{"formula": "free-standing (100)-oriented anatase TiO2 film (I41/amd, 8 cation layers thick)", "case": "2×1 in-plane cell, uptake of 7 HF per face per 72 Å²", "xc": "PBEsol on r2SCAN+rVV10 geometries", "remark": "not checked against measurements; these methods wrongly put other TiO2 phases below rutile", "relative energy (bulk P42/mnm rutile plus free HF at 0 K taken as zero) [meV per cation]": -347.8, "E_rel of the parent bulk (ref. bulk rutile, P42/mnm) [meV per cation]": -63.4}